Calculated properties

With LAK on r2SCAN geometries, we obtain for MgZnO<sub>2</sub> (Pmc2₁) with 3.12% W on the Mg site, 6.6×10²⁰ W atoms/cm³ (ordered alloy, periodic array of neutral dopants, at the undoped r2SCAN lattice, site symmetry m, no spin-orbit coupling) (remark: not checked against measurements; another form is close in energy, and other methods may prefer it) a computed mean energy of the majority-spin W d level in the gap (above the valence band edge) of 2.11 eV, a computed bottom of the majority-spin W d level in the gap (above the valence band edge) of 2.01 eV, a computed top of the majority-spin W d level in the gap (above the valence band edge) of 2.22 eV, a filling of the majority-spin W d level in the gap of 100 % and a share on W of the majority-spin W d level in the gap of 67 %.